Simulation summary

When S_Si in MoSi₂(112) (tetragonal phase, Si termination, depth 4.4 Å) is calculated with rev-vdW-DF2 (remark: this method missed its lab check on pure metals), the substitution energy (S taken from gaseous H2S minus H2, Si returned to solid Si) is 0.70 eV.